DFT results

[GAM] Sr3PbTe4 (No. 47) (remark: doubtful: it includes the strain energy of another functional's geometry): enthalpy of formation = -1.08 eV/atom
[HISS] MgRuGa (No. 47) (remark: without LO-TO splitting): top zone-centre optical mode = 313 1/cm
[DFT-r2SCAN] CsKPdGe2 (No. 187), +2% (10-10) biaxial strain: energy difference ΔE with respect to the unstrained lattice = 7.957 meV per atom, average in-plane normal stress (+ tensile, − compressive) = 1.438 GPa
[PBEsol+SOC] InAl3As2Sb2 (No. 8): calculated bandgap energy = 0.41 eV
[r²SCAN+D3(BJ)] CaCd2Al2Se6 (No. 1), in the CaMg2Al2Se6 lattice: mean electronic dielectric constant ε_∞ = 5.235, direction-averaged n(0) = 2.288
[DFT-PBEsol] ordered Cs0.8Li0.2I (No. 166): atomic volume = 48.7 Å^3/atom
[DFT-PBEsol] Zr2Si (No. 140), in the Zr2Ge lattice: lowest ω_opt(Γ) (< 0 if imaginary) = 140.5 1/cm
[vdW-DF-cx] ScSe (P63mc): enthalpy of formation = -1.18 eV/atom